Calculated properties

When one H2O molecule in amorphous phase of Y2Si2O7 (lowest-energy solute site in one amorphous cell, centred 2.49 Å from the nearest atom of the solute-free host, minimum solute–host separation r(H–O) = 1.58 Å) is calculated with r2SCAN on r2SCAN+rVV10 geometries (remark: not checked against measurements; a learned potential made the glass; for the intact gas, which may also react with the glass), the insertion energy (from the gas phase, negative when bound) is -1.48 eV.

When SrO-terminated tetragonal SrTiO3 (001), originally clean, after adsorbing 9.9 HF per square nanometre (1.21 nm² surface cell) is calculated with r2SCAN+rVV10 (remark: a rebuilt layer, which a real surface needn't reach), the mean Bader charge per added hydrogen atom bonded to 1 O is 0.63 e and the average H–O bond length of added H bonded to 1 O is 0.980 Å.

We ran rev-vdW-DF2 on solid Cu(acac)2 (molecular crystal, space group P21/c, 2 formula units per primitive cell) (remark: this method missed its lab check on differences between like compounds; melting and decomposition are ignored; this method overstates metal-organics' vapor pressures, on average over tenfold; this functional's sublimation energies depend on the pseudopotentials) and found that its log10 of the vapor pressure in Pa at 100 °C is -0.2.

We ran r²SCAN on vanadium (V, which isn't a vacancy) on Al's site in rhombohedral LaAlO3 (R-3c) (charge +2, atom: O with 1 V at 1.87 Å, 1 Al at 1.98 Å and 4 La at 2.56 to 2.94 Å, 1.9 Å from the defect) and found that its QTAIM atomic charge of O in the ground state is -1.32 e and its defect-induced change in the Bader charge on oxygen is 0.23 e.

When Al on a lattice site next to In on a lattice site (AlSi–InSi) in diamond cubic elemental silicon (Fd-3m) (total spin moment of 0 μB in the 0 charge state and 1 μB in the -1 charge state) is calculated with HISS (remark: such values missed their lab check), the spectral width of the emission at T = 0 K (e⁻ capture, initial q = 0) is 0.19 eV and the luminescence band width at 0 K for capture of a hole by the defect with charge -1 is 0.16 eV.

We ran r2SCAN-D4//ωB97X-D3(BJ) on the product complex of the gas-phase silylation HfI4 + SiH2Cl2 → Hf(SiHCl2)I3 + HI (singlet) (remark: not checked against measurements) and found that its ΔH(298 K) relative to separated reactants is 163.5 kJ/mol.

We ran harmonic transition-state theory on optB88-vdW//rev-vdW-DF2 on the reaction SiH2I2* → SiH2I* + I* on Si-terminated NbSi2(10-12) precovered with 5.2 I per nm² (surface cell area 1.53 nm²) (remark: the same calculation in rev-vdW-DF2 missed its lab check on clean surfaces' barriers; the surface itself rearranges; an adsorbed state may be short-lived; a lower path, on which other bonds change too, may exist) and found that its base-10 logarithm of the per-site reverse rate constant in s⁻¹ at 300 °C and unit coverages is -5.2.

We ran r²SCAN on a Ga atom (bonded to 4 O and 1 H; to 5 O without the defect; 1.77 Å from the defect) at an O vacancy holding one H (charge +1; as H on metal; the missing O was bonded to 3 Ga; nearest metals Ga at 1.9 Å, Ga at 2.0 Å, Ga at 2.3 Å, Ga at 3.4 Å and Ga at 3.4 Å) in amorphous gallium-zinc oxide (5:1 Ga:Zn) (remark: not checked against measurements; a learned potential made the glass; without the cell's charged background, about 0.2 eV higher per unit of positive charge; with the core hole its sign may differ) and found that its initial-state Ga 1s core-level shift (CLS) from the mean Ga binding energy in the defect-free film is 0.17 eV and its Ga 1s binding energy shift in the initial-state approximation, relative to the same atom without the defect is 0.44 eV.

We ran r²SCAN on F diffusion along the Σ13 (431)[-111] symmetric tilt grain boundary in bcc Mo (remark: this method missed its lab check) and found that its ΔE_sub of F relative to the most stable F state there is 0.46 eV and its relative energy of interstitial F, referenced to the most stable F state there is 0.00 eV.

We ran rev-vdW-DF2 on O adlayer on the Rh(100) surface (surface cell area 1.16 nm²) (remark: the surface itself rearranges; may be far too high, as forms that rebuild the surface were set aside) and found that its surface work function at 13.8 adsorbates/nm² is 6.52 eV, its adsorbate Bader charge, averaged over the adlayer, at 13.8 adsorbates/nm² is -0.71 e, its surface work function at 16.3 adsorbates/nm² is 7.17 eV, its adsorbate Bader charge, averaged over the adlayer, at 16.3 adsorbates/nm² is -0.67 e, its surface work function at 17.2 adsorbates/nm² is 7.08 eV and its adsorbate Bader charge, averaged over the adlayer, at 17.2 adsorbates/nm² is -0.66 e.

We ran r2SCAN ΔSCF on an In atom (with a share of the trapped electrons; neighbours O at 2.11, 2.22, 2.35, 2.45 and 2.49 Å; nearest metal In at 2.74 Å; 5.95 Å from the defect) at interstitial H (charge -1; as a hydroxyl; nearest metals Ga at 2.3 Å, Zn at 2.5 Å, Zn at 3.0 Å, In at 3.2 Å and Zn at 3.4 Å) in a-In–Ga–Zn–O with cation ratio In:Ga:Zn = 1:3:2 (remark: not checked against measurements; a learned potential made the glass; metals trap two of the electrons, and in HSE06 such forms are almost never as stable as charge +1; without the cell's charged background, about 0.2 eV higher per unit of positive charge) and found that its XPS chemical shift ΔE_b of the In 3d level relative to its mean in the defect-free film is -0.77 eV.

When gaseous Si(tBu)F2 (name: (tert-butyl)difluorosilicon) is calculated with binary-encounter-Bethe (BEB) theory on G0W0 levels//ωB97X-D3(BJ) (remark: not checked against measurements), the total EI cross section (10 eV) is 0.119 Å², the total EI cross section (12 eV) is 0.361 Å², the total EI cross section (15 eV) is 1.47 Å², the total EI cross section (20 eV) is 4.74 Å², the total EI cross section (30 eV) is 10.1 Å² and the total EI cross section (50 eV) is 14.8 Å².

We ran GGA-PBEsol on Y-doped antipolar orthorhombic Pbca Hf0.5Zr0.5O2 with 12.5% Y on the cation sites and 3.12% charge-compensating O vacancies on the O sites (coherent with the (111) plane of the polar phase at -2% biaxial strain, in its own most stable orientation, one SQS supercell (Hf14Zr14Y4O62)) (remark: not checked against measurements) and found that its minimum pseudocubic lattice parameter is 5.047 Å, its pseudocubic lattice parameter b_pc, with a_pc ≤ b_pc ≤ c_pc is 5.092 Å and its length of the longest pseudocubic cell edge is 5.183 Å.

When Be substituting for Ga (BeGa) in α-gallium mononitride (charge -1, C3v symmetry, local vibrational mode: the 2nd highest of 2, in a phonon gap) is calculated with HSE06 at r2SCAN's lattice (remark: its lab check passed, but had no case like this), the harmonic frequency ω is 471 1/cm.

We ran r2SCAN ΔSCF on r2SCAN+rVV10 geometries on a surface Hf atom (bonded to 6 O; 0.8 Å below the adsorbate-free surface's top heavy atom) beside intact adsorbed SiMe3(NHSiMe3) on clean m-HfO2(001) (adsorbed at an areal density of 0.95/nm²) (remark: its lab check passed, but had no case like this; the surface is metastable, as it has a lower form; its calibration, in a metal, may not carry over; at best metastable, as a reacted form is lower; a bond of the surface opens; less sure for a transition metal in a compound) and found that its Hf 4f7/2 BE (vs. E_vac of the adsorbate-free surface, one-point calibration to experiment) is 21.86 eV.

When W substituting for Hf next to Y substituting for Hf (WHf–YHf) in hafnium zirconate (Pc) (polar orthorhombic phase, alternating Hf/Zr (001) layers, charge state 0, S = 1/2, approximately C1 symmetry) is calculated with HSE, the integrated spin density summed over all Hf sites is 0.00 electrons, the integrated spin density summed over all O sites is 0.22 electrons, the integrated spin density summed over all W sites is 0.75 electrons, the integrated spin density summed over all Y sites is 0.00 electrons and the integrated spin density summed over all Zr sites is 0.03 electrons.

When Mo diffusion along the (20-21)[1-210] symmetric tilt grain boundary in hcp Ru is calculated with RPBE (remark: the same calculation in r2SCAN missed its lab check), the ΔE_sub of Mo relative to the most stable Mo state there is 0.00 eV and the substitutional molybdenum–ruthenium vacancy pair energy relative to the most stable molybdenum state there is 1.65 eV.

We ran rev-vdW-DF2 on Cu(acac)2 adsorbed on Al/Cu-terminated η2-CuAl(001) (axes b < c < a) (acac: acetylacetonate) (remark: this method missed its lab check) and found that its E_ads (negative if bound) is -4.41 eV and its formation energy referenced to solid Cu and gas-phase CH4, H2O and H2 is 7.46 eV.

When a Ga atom (bonded to 4 O; to 5 O without the defect; 2.93 Å from the defect) at interstitial H (charge +1; as a hydroxyl; nearest metals Ga at 2.4 Å, Ga at 2.6 Å, Ga at 2.9 Å, Ga at 2.9 Å and In at 3.1 Å) in amorphous indium-gallium oxide (1:5 In:Ga) is calculated with LAK on r2SCAN geometries (remark: such values missed their lab check; a learned potential made the glass; includes a lasting rearrangement of the glass), the C_Q(⁷¹Ga) is 23.1 MHz.

We ran PBE0-D3(BJ)/SMD//B3LYP-D4 on the aqueous cleavage of the Ge-O bond of Ge(GeH3)(OH)2-OGeH3 (a cluster model of germanium's native oxide) by OH⁻ (3 further explicit waters, etchant at 1 mol/L, associative path) (remark: this method missed its lab check) and found that its Gibbs free energy of the reactant complex relative to the separated reactants at 25 °C is 9.8 kJ/mol, its Gibbs free energy change at 25 °C from the separated reactants to transition state 1 (Ge-O bond-forming step) is 36.6 kJ/mol, its G_rel of the intermediate (adduct, 25 °C, separated reactants as reference) is 20.4 kJ/mol, its Gibbs free energy change ΔG on going from the separated reactants to the second TS (Ge–O scission) at 25 °C is 34.1 kJ/mol and its free energy of the product complex with respect to the isolated reactants at 25 °C is 3.1 kJ/mol.

We ran r²SCAN on Ga-Lu codoped zincblende AlN with 8.33% and 8.33% of the cations replaced, respectively (relaxed lattice parameters and positions (zero stress), one Al40Ga4Lu4N48 SQS, no configurational averaging) (remark: not checked against measurements) and found that its energy difference from the wurtzite phase, E − E_wurtzite is 51.7 meV per formula unit.

When Al on C's site next to O on C's site in C (Fd-3m) (charge -2, spin 1/2, about C1 symmetry, nucleus: O with 1 C at 1.29 Å and 1 Al at 1.64 Å, part of the defect, 1.88 Å from the atom with the most spin) is calculated with HSE, the smallest-magnitude principal value of the ¹⁷O hyperfine tensor is -204 MHz, the oxygen-17 hyperfine interaction tensor eigenvalue with the middle absolute value is -205 MHz, the oxygen-17 hyperfine interaction tensor eigenvalue farthest from zero is -250 MHz and the core correction A_1c to the ¹⁷O Fermi-contact hyperfine coupling is 8.77 MHz.

When the reaction Ru(chd)(CO)3* → Ru(CO)3* + chd* on Al-terminated RuAl(100) precovered with 22.3 Ru per nm² (1.61 nm² cell, chd: 1,3-cyclohexadiene) is calculated with rev-vdW-DF2 (remark: this method missed its lab check on clean surfaces' barriers; the surface itself rearranges; the layer rearranges into a higher form than its reference, and a lower one may exist; an adsorbate's ring lies on the surface, and has nearly left its metal; it may split as it lands; the barrier may be too high, as the path starts above the reactants' lowest state; the program warned about an electronic state; the search may have missed a lower arrangement of the layer), the activation barrier relative to the adsorbed reactant is 0.51 eV.

When CH3CH(CH3)OH adsorbed on the MeCp-precovered Ir(111) surface (1.9 MeCp/nm²) (surface cell area 1.61 nm²) is calculated with optB88-vdW//rev-vdW-DF2 (remark: the same calculation in rev-vdW-DF2 missed its lab check on clean surfaces; the clean surface's cell may differ in width; it binds differently on the clean surface), the E_ads − E_ads(clean surface), positive if weaker is 0.15 eV.

When an Al interstitial (Al_{i}) in monoclinic gallium sesquioxide (+3 charge state, 1 × 10²⁰ defects per cm³, excluding phonon scattering by free carriers) is calculated with PBEsol (partly with r2SCAN force constants) + T-matrix and Boltzmann transport (remark: the same calculation in r2SCAN missed its lab check on dopants that give free carriers; the defect's scattering is probably a little low), the average inverse relaxation time for phonon-defect scattering at 1.5 THz is 16 ns⁻¹, the average inverse relaxation time for phonon-defect scattering at 2 THz is 120 ns⁻¹, the average inverse relaxation time for phonon-defect scattering at 3 THz is 190 ns⁻¹, the average inverse relaxation time for phonon-defect scattering at 4 THz is 160 ns⁻¹ and the average inverse relaxation time for phonon-defect scattering at 6 THz is 210 ns⁻¹.

When the ligand transfer F* + Sn(acac)2 → acac* + SnF(acac), which hands acac to a top Hf atom (originally bonded to 6 F) on amorphous HfOF2 (1.39 nm² cell) is calculated with RPBE//r2SCAN+rVV10 (remark: not checked against measurements; one site of one small amorphous model), the ΔE of the deepest bound state found vs. the separated reactants is -0.92 eV and the reaction energy from the strongest-bound state located to the separated products is 0.45 eV.

When Cl substituting for O next to a H interstitial (Cl_{O}–H_{i}) in baddeleyite (zirconium(IV) oxide) (charge -1, spin 1/2, on the O site with 3 Zr at a mean 2.09 Å, about C1 symmetry, nucleus: Zr with 7 O at 2.05 to 2.34 Å and 1 Cl at 3.28 Å, 4.02 Å from the atom with the most spin) is calculated with HSE, the spin density integrated over the atom's Voronoi cell is 0.026 electrons, the net s-electron spin within the atom's projector augmented-wave sphere is 0.002 electrons and the d-projected spin magnetization within the atom's PAW sphere is 0.020 electrons.

When a Cl atom (in Cl3Ta; bonded to Ta; accepting an H bond from O; one of 2 alike) of the adsorbed product of the step O-H* + O-TaCl4* → (O)2TaCl3* + HCl (earlier: TaCl5 binds at O-H and loses Cl as HCl) on surface-hydroxylated (0001) α-Al2O3 (areal density of bridging OH = 15.3 nm⁻²) (adsorbed at an areal density of 0.73/nm²) is calculated with r2SCAN ΔSCF on r2SCAN+rVV10 geometries (remark: not checked against measurements; the product may have lower forms), the core-level Cl 2p3/2 binding-energy shift relative to Cl bonded to Ta in gaseous TaCl5, a mean over 5 such atoms is -3.37 eV, the ΔBE_i(Cl 2p3/2) vs. gas-phase TaCl5 (Cl bonded to Ta), mean over 5 such atoms is -2.69 eV and the final-state (screening) contribution to the Cl 2p3/2 binding-energy shift relative to Cl bonded to Ta in gaseous TaCl5, averaged over 5 such atoms is -0.68 eV.

When the exchange reaction ScBr3(g) + SiH2I2(g) → ScBr2I(g) + SiH2BrI(g) is calculated with CCSD(T)//ωB97X-D3(BJ) (remark: not checked against measurements; its basis overbinds saddles with such heavy atoms, so the barrier is probably too low), the H(TS) − H(separated reactants) at 298 K on the singlet (S = 0) surface is 7.6 kJ/mol.

We ran HSE on C substituting for B next to the B vacancy (CB–VB) in boron nitride (F-43m) (charge -1, spin 1/2, about Cs symmetry, nucleus: N with 4 B at 1.56 to 1.59 Å, 2.44 Å from the atom with the most spin, mean of 2 alike) and found that its isotropic part of the nitrogen-14 hyperfine tensor is 8.12 MHz, its nitrogen-14 anisotropic hyperfine parameter (A∥ − a)/2 is 2.58 MHz, its e²Qq/h (¹⁴N) is 0.16 MHz, its EFG asymmetry parameter η is 0.18, its spin density integrated over the atom's Voronoi cell is 0.040 electrons and its net s-electron spin within the atom's projector augmented-wave sphere is 0.003 electrons.

When a Zn atom (bonded to 3 O and 1 H; to 4 O without the defect; 1.81 Å from the defect) (the lower in coupling of 2 such) at an O vacancy holding one H (charge +1; as H on metal; the missing O was bonded to 1 In and 3 Zn; nearest metals Zn at 1.8 Å, Zn at 1.8 Å, Zn at 2.0 Å, In at 2.4 Å and Ga at 3.6 Å) in a-In–Ga–Zn–O with cation ratio In:Ga:Zn = 1:1:4 is calculated with LAK on r2SCAN geometries (remark: such values missed their lab check; a learned potential made the glass), the ⁶⁷Zn quadrupolar coupling constant C_Q is -33.9 MHz.

When a surface Ti atom (bonded to 8 Si, and to I and Ti of the adsorbate; level with the adsorbate-free surface's top heavy atom; one of 2 alike) beside intact adsorbed TiI4 on bare C54-TiSi2(001) (coverage 0.64 per nm²) is calculated with PBEsol ΔSCF on r2SCAN+rVV10 geometries (remark: its lab check passed, but had no case like this; the thin slab distorts; the surface is metastable, as it has a lower form; partly dissociated, with a bond stretched by over 18%), the ΔE_B(Ti 2p3/2) relative to the substrate line is 0.51 eV.